DFT results

monoclinic Ir₃SeSTe₄ (Cm) / PBEsol / near-Fermi-level density of states (DOS, window half-width ≈ 0.4 eV): 0.211 states/eV per atom / energy of mixing ΔE_mix (reference states: Ir₃Se₂Te₄ and Ir₃S₂Te₄, both in space group C2/m): 0.695 meV per atom
Hf2ZrFe6Al3 (Immm) / r2SCAN (remark: doubtful: the cells may be in different spin or electronic states, so their differences needn't come from the stated change) / cell volume per atom: 15 Å³/atom
Au5Sn (R32), Rh substituting for Sn, 1 in 4 / PBEsol / near-Fermi-level density of states (DOS, window half-width ≈ 0.4 eV): 0.381 states/eV per atom
(110)-oriented Heusler MnRh₂Al surface, d_slab = 8.4 Å / r2SCAN+rVV10 / net magnetic moment μ: 1.2 μ_B/atom
MgLaGa2Al (I-4m2), (100) surface, 4.3 Å film / LDA / E_vac − E_F: 3.6 eV
monoclinic Ta₂W₃Si₁₀ (C2/m) / PET-OMat-S (machine-learned potential) / bulk modulus B: 200 GPa
(100)-oriented tetragonal MgY₂S₃ surface (I4/mmm), d_slab = 7.6 Å / r2SCAN / average nearest-neighbor distance ⟨d_NN⟩: 2.615 angstrom / slab thickness between the outermost nuclei: 5.939 angstrom / shortest interatomic distance: 2.491 angstrom
tetragonal MnPdP (P4/nmm) / HSE06 / near-Fermi-level density of states (DOS, window half-width ≈ 0.2 eV): 0.332 states/eV per atom / near-E_F spin polarization: 14.71 % / largest single-site spin moment (m_max): 2.970 μB